Computed values

| compound | symmetry | functional | ER of the wire-grid polarizer (WGP) at 248 nm [dB] | optical transmission through the wire-grid polarizer (WGP) at 248 nm [%] |
|---|---|---|---|---|
| TaVO5 | Cc | Meep, on r2SCAN+U with the gap of HSE06 | 33.3 | 43 |